First-principles data

Compound	System	Theory	Remark	Gallium-71 quadrupolar coupling C_Q [MHz]	Quadrupolar asymmetry parameter η$_{Q}$
reduced-density amorphous InGaZnO$_{4}$ (ρ = 5.24 g cm⁻³)	Ga atom (bonded to 4 O; 2.43 Å from the defect) at an O vacancy holding two H (charge +2; as one H on metal and a hydroxyl; the missing O was bonded to 2 Ga and 1 Zn; nearest metals Ga at 1.7 Å, Ga at 1.9 Å, In at 4.0 Å, Ga at 4.0 Å and Zn at 4.2 Å)	DFT-r2SCAN	such values missed their lab check; a learned potential made the glass	9.3	0.27